| Compound | Space group | Case | Method | Remark | Defect formation enthalpy ΔHf [eV] |
|---|---|---|---|---|---|
| Y₃O₄Cl | Cmcm, No. 63 | neutral vacancy on the Cl sublattice (V_Cl), supercell size: 32 atoms, reference: pure elements | r2SCAN | - | 4.79 |
| MoN | Pm-3m | neutral N vacancy, 24-atom cell, Mo-rich | r²SCAN-L | doubtful: it includes the strain energy of another functional's geometry | 1.73 |
| La2CuZn4Ga3 | P-4m2 | neutral H interstitial, 30-atom cell, from the pure elements | HSE06 | doubtful: it includes the strain energy of another functional's geometry | -0.45 |
| intermetallic UGa₃ | Pm-3m, No. 221 | neutral B in an interstitial position (Bᵢ), U-rich case, periodic cell with 32 atoms | PBEsol | - | 1.25 |